HSE06+D3(BJ)//r2SCAN+rVV10 run on Y_1 on monolayer WSe₂ (remark: the same calculation in r2SCAN+rVV10 missed its lab check on metal adatoms) finished: energy change on adsorbing an isolated atom on the surface (negative if bound) = -1.713 eV
PBEsol on HSE06 geometries run on monoclinic ZrO2 (P21/c), Nb on Zr's site next to Y on Zr's site, charge +1, spin 1/2, about C1 symmetry, nucleus: Zr with 7 O at 2.07 to 2.19 Å, 2.19 Å from the atom with the most spin finished: C_Q(⁹¹Zr) = -20.7 MHz, ∫(ρ↑ − ρ↓) dV over the atom's Voronoi cell = -0.012 electrons